DFT results

Calculations on the polar orthorhombic hafnia-structured ZrO₂(100)–Ag(001) interface with r2SCAN+rVV10 (remark: this method failed a lab check: a work of adhesion's change between two substrates) yield an interfacial cleavage energy of 0.69 J m⁻², a work of adhesion (lesser of the work of separation and twice the metal surface energy) of 0.69 J m⁻² and a θc of 118 °. When Ag on ZrO2 is measured, the work of adhesion is 0.43 J/m² (liquid metal).
With r2SCAN+rVV10, we obtain for orthorhombic YGe(010) deposited on hexagonal NbB₂(101̄1) a work of separation (WoS) of 2.71 J m⁻², a shortest interatomic distance across the interface of 2.28 angstrom and a ΔΦ (YGe relative to NbB₂) of -0.04 eV.
Calculations on antifluorite Li₂O(111) deposited on cubic MgAl₂O₄(111) with r2SCAN+rVV10 yield a work of separation (WoS) of 2.90 J m⁻², a shortest interatomic distance across the interface of 1.71 angstrom and a dipole potential step across the interface of 0.47 eV.
Calculations on I-42d CdSnAs2(110) on F-43m ZrCoBi(110) with r2SCAN+rVV10 yield a work of separation (WoS) of 2.09 J m⁻², a shortest interatomic distance across the interface of 2.32 angstrom and a dipole potential step across the interface of 0.59 eV.
With r2SCAN+rVV10, we obtain for tetragonal Pb₂ZrTiO₆(110) [perovskite (100)] deposited on hexagonal Na₃P(0001) a work of separation (WoS) of 1.32 J m⁻², a shortest interatomic distance across the interface of 2.23 angstrom and a dipole potential step across the interface of 0.88 eV.
Calculations on the CoSi(110)–AgMg(110) interface with r2SCAN+rVV10 yield an interfacial cleavage energy of 2.18 J m⁻², a work of adhesion (lesser of the work of separation and twice the metal surface energy) of 2.18 J m⁻², a θc of 0 ° and an interface spacing of 1.74 angstrom.
Calculations on CsCl-type HoHg(110) deposited on cubic CoSi(110) with r2SCAN+rVV10 yield a work of separation (WoS) of 2.73 J m⁻², a shortest interatomic distance across the interface of 2.60 angstrom and a ΔΦ (HoHg relative to CoSi) of -1.33 eV.
With r2SCAN+rVV10, we obtain for the SrF₂(110)–V(110) interface (remark: this method failed a lab check: a work of adhesion's change between two substrates) an interfacial cleavage energy of 0.82 J m⁻², a work of adhesion (lesser of the work of separation and twice the metal surface energy) of 0.82 J m⁻² and a θc of 136 °.
Calculations on rhombohedral Al₄C₃(0001) deposited on hexagonal GaN(112̄0) with r2SCAN+rVV10 yield a work of separation (WoS) of 1.38 J m⁻², a shortest interatomic distance across the interface of 1.90 angstrom and a dipole potential step across the interface of -0.78 eV.
Calculations on Fd-3m TiW(110) [bcc (110)] on F-43m SiGe(110) with r2SCAN+rVV10 (remark: this method failed a lab check: work of separation) yield a work of separation (WoS) of 3.45 J m⁻².
With r2SCAN+rVV10, we obtain for orthorhombic BaTiO₃(010) deposited on rhombohedral Bi₂Te₃(0001) a work of separation (WoS) of 0.33 J m⁻², a shortest interatomic distance across the interface of 3.20 angstrom and a dipole potential step across the interface of -0.11 eV.
Calculations on Fm-3m LaSe(100) on Pnma Ni3B(010) with r2SCAN+rVV10 yield a work of separation (WoS) of 2.97 J m⁻², a shortest interatomic distance across the interface of 2.32 angstrom and a ΔΦ (LaSe relative to Ni₃B) of -2.00 eV.
Calculations on rhombohedral SrZrN₂(101̄4) deposited on spinel ZnAl₂S₄(110) with r2SCAN+rVV10 yield a work of separation (WoS) of 0.90 J m⁻², a shortest interatomic distance across the interface of 1.82 angstrom and a dipole potential step across the interface of -1.84 eV.
Calculations on cubic AlAs(110) deposited on double perovskite Ca₃WO₆(101̄) with r2SCAN+rVV10 yield a work of separation (WoS) of 1.82 J m⁻², a shortest interatomic distance across the interface of 1.76 angstrom and a dipole potential step across the interface of 1.76 eV.
Calculations on cubic BeS(110) deposited on rhombohedral GeTe(112̄0) with r2SCAN+rVV10 yield a work of separation (WoS) of 0.24 J m⁻², a shortest interatomic distance across the interface of 2.62 angstrom and a dipole potential step across the interface of 0.28 eV.
With r2SCAN+rVV10, we obtain for the Ta₂Si(101)–Cu₃Au(111) interface an interfacial cleavage energy of 3.63 J m⁻², a work of adhesion (lesser of the work of separation and twice the metal surface energy) of 3.26 J m⁻², a θc of 0 ° and an interface spacing of 1.84 angstrom.